Simulation summary

We ran HSE06 + spin-orbit coupling on holes in Sr3Ge2N2 (P21/m) and found that its Seebeck coefficient at 900 K (doping 1e+18 per cm³) is -9 μV/K. When free carriers (electrons) in LaAgTeS (R-3m) is calculated with HSE06 + spin-orbit coupling, the Seebeck coefficient at 900 K (doping 1e+18 per cm³) is -712 μV/K, the Seebeck coefficient at 900 K (doping 1e+19 per cm³) is -513 μV/K, the Seebeck coefficient at 900 K (doping 1e+20 per cm³) is -317 μV/K and the Seebeck coefficient at 900 K (doping 1e+21 per cm³) is -137 μV/K. When free carriers (electrons) in Sr2CuZn2P3 (P6_3/mmc) is calculated with r2SCAN + spin-orbit coupling (remark: The undoped crystal's own electrons and holes change the coefficient by 10 μV/K or more up to 10¹⁹ per cm³ at 600 K and up to 10²⁰ at 900 K, and the second set's often at heavier doping and lower temperature too. Those values, of which some even have their sign reversed, hang on the gap, and on giving electrons and holes the same relaxation time. r2SCAN usually makes a gap too narrow. HSE06 gives these bands a gap of 0.81 eV), the Seebeck coefficient at 900 K (doping 1e+18 per cm³) is 11 μV/K. We ran r2SCAN + spin-orbit coupling on holes in BeS (P63mc) and found that its Seebeck coefficient at 900 K (doping 1e+18 per cm³) is 725 μV/K, its Seebeck coefficient at 900 K (doping 1e+19 per cm³) is 527 μV/K, its Seebeck coefficient at 900 K (doping 1e+20 per cm³) is 332 μV/K and its Seebeck coefficient at 900 K (doping 1e+21 per cm³) is 157 μV/K. We ran HSE06 + spin-orbit coupling on hole-type charge carriers in SrP8N14 (Cmcm) and found that its Seebeck coefficient at 900 K (doping 1e+18 per cm³) is 739 μV/K, its Seebeck coefficient at 900 K (doping 1e+19 per cm³) is 541 μV/K, its Seebeck coefficient at 900 K (doping 1e+20 per cm³) is 343 μV/K and its Seebeck coefficient at 900 K (doping 1e+21 per cm³) is 148 μV/K. When hole-type charge carriers in PdGeS3 (C2/m) is calculated with HSE06 + spin-orbit coupling, the Seebeck coefficient at 900 K (doping 1e+18 per cm³) is 705 μV/K, the Seebeck coefficient at 900 K (doping 1e+19 per cm³) is 507 μV/K, the Seebeck coefficient at 900 K (doping 1e+20 per cm³) is 314 μV/K and the Seebeck coefficient at 900 K (doping 1e+21 per cm³) is 158 μV/K. We ran HSE06 + spin-orbit coupling on electrons in CuScOSe (P4/nmm) and found that its Seebeck coefficient at 900 K (doping 1e+18 per cm³) is -789 μV/K, its Seebeck coefficient at 900 K (doping 1e+19 per cm³) is -591 μV/K, its Seebeck coefficient at 900 K (doping 1e+20 per cm³) is -393 μV/K and its Seebeck coefficient at 900 K (doping 1e+21 per cm³) is -198 μV/K. When free carriers (electrons) in BiInS2 (C2/c) is calculated with HSE06 + spin-orbit coupling, the Seebeck coefficient at 900 K (doping 1e+18 per cm³) is -4 μV/K, the Seebeck coefficient at 900 K (doping 1e+19 per cm³) is -4 μV/K, the Seebeck coefficient at 900 K (doping 1e+20 per cm³) is -3 μV/K and the Seebeck coefficient at 900 K (doping 1e+21 per cm³) is 1 μV/K. We ran HSE06 + spin-orbit coupling on hole-type charge carriers in cesium platinum iodide (Fm-3m) and found that its Seebeck coefficient at 900 K (doping 1e+18 per cm³) is 366 μV/K, its Seebeck coefficient at 900 K (doping 1e+19 per cm³) is 573 μV/K, its Seebeck coefficient at 900 K (doping 1e+20 per cm³) is 382 μV/K and its Seebeck coefficient at 900 K (doping 1e+21 per cm³) is 190 μV/K. We ran HSE06 + spin-orbit coupling on hole-type charge carriers in InGaAlSb3 (Imm2) and found that its Seebeck coefficient at 900 K (doping 1e+21 per cm³) is 70 μV/K. We ran HSE06 + spin-orbit coupling on hole-type charge carriers in Au2HfTe3 (C2/m) and found that its Seebeck coefficient at 900 K (doping 1e+18 per cm³) is 54 μV/K. When electrons in CuAuTeSe3 (P21/m) is calculated with HSE06 + spin-orbit coupling, the Seebeck coefficient at 900 K (doping 1e+21 per cm³) is -69 μV/K.